Computed values

When Cs2SeI4 [I4/mmm] (-1.5% biaxial strain in the (001) plane) is calculated with DD-RSH-CAM, the calculated band-gap energy is 3.50 eV. When ordered Mg0.5Zn0.5O [R3m] (-1.5% biaxial strain in the (0001) plane, other dimensions held) is calculated with PBEsol, the calculated band-gap energy is 1.47 eV. In experiments on Mg0.5Zn0.5O (alloy), the band gap is 4.5 eV (film, metastable solid solution).